SiH3Cl adsorbed on Si-terminated PtSi(011) (axes b < a < c) precovered with 17.7 Pt per nm², 1.58 nm² cell | rev-vdW-DF2 (remark: an adsorbed state may be short-lived; it may split as it lands) | shortest adsorbate-to-substrate H–Pt bond distance 1.98 Å | max. Si-H bond length (adsorbate) 1.53 Å | Si–Cl bond distance in the adsorbate 2.08 Å